Calculated properties

amorphous In-Ga-Zn oxide (In:Ga:Zn = 2:1:2), Zn atom (bonded to 5 O; to 6 O without the defect; 2.84 Å from the defect) at an O vacancy holding two H (charge +2; as one H on metal and a hydroxyl; the missing O was bonded to 2 In and 2 Zn; nearest metals In at 2.2 Å, In at 2.6 Å, Zn at 2.7 Å, Zn at 3.0 Å and In at 3.8 Å) | HSE06 on r2SCAN geometries (remark: such values missed their lab check; a learned potential made the glass; the structure isn't a minimum in HSE06) | ⁶⁷Zn C_Q: -30.9 MHz
single N-for-O substitution in an amorphous oxide with cation composition In:Ga:Zn = 1:1:2, at an O site originally bonded to Zn at 1.93 Å, Zn at 2.01 Å, In at 2.08 Å, Zn at 2.11 Å | r2SCAN (remark: a learned potential made the glass; not checked against measurements, and a related check on crystals missed; the RPA puts such levels lower in energy; one site in one model) | (+/-) defect level below the bottom of the conduction band: 0.44 eV
gaseous GeH2I, name: iodogermyl radical | ωB97M-V without VV10//ωB97X-D3(BJ) (remark: not checked against measurements) | mean static electronic polarisability: 10.6 Å3
amorphous In-Ga-Zn oxide (In:Ga:Zn = 3:1:1), O atom (bonded to 3 In and 1 Ga; to 3 In without the defect; 3.72 Å from the defect) at an O vacancy (charge +2; the missing O was bonded to 1 In and 2 Ga; nearest metals Ga at 2.0 Å, In at 2.1 Å, Ga at 2.3 Å, Zn at 2.7 Å and In at 3.4 Å) | r2SCAN (remark: not checked against measurements; a learned potential made the glass; without the cell's charged background, about 0.2 eV higher per unit of positive charge; with the core hole its sign may differ) | initial-state chemical shift of the O 1s binding energy from its mean in the defect-free film: 0.35 eV | initial-state contribution to the O 1s binding energy shift, referenced to the same atom with no defect present: 0.28 eV